Computed values

At the r2SCAN meta-GGA level, TiVN2 in C2/c shows a volume per atom of 9 Å3/atom.
At the r2SCAN meta-GGA level, AlGe2Mn in Cmcm shows an incompressibility of 79 GPa.
According to r2SCAN+U, O6ReSr2Ti in Fm-3m has an incompressibility of 192 GPa.
According to r2SCAN+rVV10, C3GaN5 in P1 has a formation energy per atom of 0.0 eV per atom.
At the r2SCAN+U level, CuMgNiO3 in Cm shows a formation energy per atom of -1.7 eV per atom.
At the r2SCAN meta-GGA level, FO3SrV in P21/c shows a volume per atom of 14 Å3/atom.
According to r2SCAN+rVV10, ZrSe2 in R-3m has a formation energy per atom of -1.6 eV per atom.
At the r2SCAN meta-GGA level, NTaY in Pmmn shows a volume per atom of 16 Å3/atom.
According to r2SCAN meta-GGA, SrRuO5 in Cc has a mass per unit volume of 3.93 g cm⁻³, a decomposition energy (negative if stable) of 199 meV atom⁻¹ and a crystal binding energy relative to isolated atoms of 4.54 eV per atom.
At the r2SCAN+rVV10 level, Mg2Na12O17W3 (001) in P-1 shows a surface energy per unit area of 0.8 J m-2.
According to r2SCAN+U, melanothallite (Cl2Cu2O) has an E(lowest non-FM order) − E(FM) of -15 meV per magnetic atom.
At the r2SCAN+U level, Fe3O10SiTi2 in P1 shows a calculated smallest direct band-gap energy Eg,dir of 1.03 eV.
According to r2SCAN+U, F3Fe in P6/mmm has a max. atomic moment of 4.09 Bohr magnetons, a μ_0M_s of 0.00 T and an E(lowest non-FM order) − E(FM) of -124 meV per magnetic atom. In the lab, it shows an ordered moment of 4.07 μB (hexagonal tungsten bronze, for Fe, neutron diffraction). In the lab, F3Fe (R-3c) shows a saturation magnetisation of 0.004 T (300 K, weak ferromagnetic moment).
According to rev-vdW-DF2, NO2 in Pnma has a mass per unit volume of 1.97 g cm⁻³ and a decomposition energy (negative if stable) of 97 meV atom⁻¹. When NO2 (solid, Im-3) is measured, the density is 1.979 g/cm³ (78 K).
At the r2SCAN meta-GGA level, Ba4Lu2O10 in C2/m shows a magnetization M of 0.0 Bohr magnetons per atom.
At the r2SCAN meta-GGA level, GaMn2Ni in Fm-3m shows a volume per atom of 13 Å3/atom.